Calculated properties

According to r2SCAN+rVV10, monoclinic Nb2MoSe6 [C2/m] has a mean atomic volume of 22.0 Å3/atom.